Formula; Space group; Method; Remark; Result
Ag4Cu; Immm, orthorhombic; HSE06; -; enthalpy of formation 0.0 eV per atom
Rb2AsGeH; P21/m, monoclinic; SG4; -; calculated bandgap 0.2 eV
AuLiH2S2; Pm, monoclinic; rev-vdW-DF2; -; calculated bandgap 0.7 eV
V2CaBaO7; C2, monoclinic; PBEsol; doubtful; CBM effective mass 3.00 m_0